First-principles data

Within DFT (r2SCAN), LaMg11 (space group I41/amd, #141) is found to have an EFG Vzz (La) of 0.26 ×10²¹ V/m², a ηQ(La) of 0.00, a La quadrupolar coupling constant CQ (absolute value) of 1.29 MHz and a La NQR frequency ν_NQR (highest line) of 0.277 MHz.
Co2MnTi3(PO4)6 (space group P1, #1) was studied in r2SCAN+U, where its avg. Bader charge (Co) equals 1.52 e, its avg. Bader charge (Mn) equals 1.63 e, its avg. Bader charge (Ti) equals 2.48 e, its avg. Bader charge (P) equals 3.90 e and its avg. Bader charge (O) equals -1.48 e.
Sc5Cu4Ga (space group P4/mmm, #123) was studied in DFT (r2SCAN), where its avg. Bader charge (Sc) equals 1.48 e, its avg. Bader charge (Cu) equals -1.49 e and its avg. Bader charge (Ga) equals -1.43 e.
Cs3K(SeO3)2 (space group P-3m1) was studied in r2SCAN shifted to the HSE06 gap, where its lowest photon energy with direct absorption coefficient α_dir ≥ 1 μm⁻¹ equals 5.58 eV, its calculated absorption onset relative to the band gap equals 0.05 eV, its lowest photon energy with direct absorption coefficient α_dir ≥ 10 μm⁻¹ equals 5.68 eV, its direct absorption coefficient at 589 nm equals 0.00 per μm and its ideal solar cell efficiency η (thickness L = 0.5 μm, direct absorption) equals 0.0 %.
C8H10N2O2 (space group P21, #4) was studied in DFT (r2SCAN), where its r2SCAN-calculated gap in the absence of spin-orbit effects equals 4.16 eV.
C12H13NO3S (space group P21, #4) was studied in r2SCAN+rVV10, where its N 2p orbital occupancy per atom equals 3.8, its occupied N 2p band centre relative to the VBM equals -5.24 eV, its S 3p orbital occupancy per atom equals 4.0 and its occupied S 3p band centre relative to the VBM equals -2.56 eV.
SrLa2TeO7 (space group P21/c, #14) was studied in DFT (r2SCAN), where its average Bader volume per Sr atom equals 17.1 Å^3, its average Bader volume per La atom equals 17.9 Å^3, its average Bader volume per Te atom equals 8.5 Å^3 and its average Bader volume per O atom equals 13.9 Å^3.
Sc2PtSb (space group Amm2, #38) was studied in DFT (r2SCAN), where its Sb 5p orbital occupancy per atom equals 4.0 and its band center ε_5p − EF of occupied Sb states equals -3.60 eV.
La3Si2 (space group P4/mbm) was studied in DFT (r2SCAN), where its EFG Vzz (Si) equals 2.42 ×10²¹ V/m² and its ηQ(Si) equals 0.35.
NbV3Ru4 (space group P4/mmm, #123) was studied in DFT (r2SCAN), where its avg. Bader charge (Nb) equals 0.95 e, its avg. Bader charge (V) equals 1.14 e and its avg. Bader charge (Ru) equals -1.09 e.
Within r2SCAN + spin-orbit coupling, Th2N2Te (space group I4/mmm, #139) is found to have a valence-band spin splitting of 0.00 meV, a k-linear spin-splitting coefficient of the valence band of 0.00 eV Å, a conduction-band spin splitting of 0.00 meV and a k-linear conduction-band spin-splitting coefficient of 0.00 eV Å.
Within DFT (r2SCAN), BaAgAuSn2 (space group I-4m2, #119) is found to have an average volume per atom of 26.8 A^3/atom.
Ti3TaMn2 (space group P4/mmm, #123) was studied in DFT (r2SCAN), where its average Bader volume per Ti atom equals 10.6 Å^3, its average Bader volume per Ta atom equals 22.6 Å^3 and its average Bader volume per Mn atom equals 17.1 Å^3.
YbB4O7 (space group Pmn21) was studied in DFT (r2SCAN), where its m*_DOS (electrons) equals 0.66 m_e, its effective conduction band density of states (300 K) equals 1.3e+19 cm⁻³, its gap to the next-higher conduction band equals 0.59 eV and its E(VB) − E(VB−1) equals 0.00 eV.
MgIrSb (space group F-43m, #216) was studied in DFT (r2SCAN), where its reflectance (λ = 450 nm) equals 50 %, its reflectance (λ = 550 nm) equals 47 %, its reflectance (λ = 633 nm) equals 45 % and its reflectance (λ = 650 nm) equals 47 %.
Within DFT (r2SCAN), MgZn2-type LuOs2 is found to have an enthalpy of formation of -0.41 eV/atom.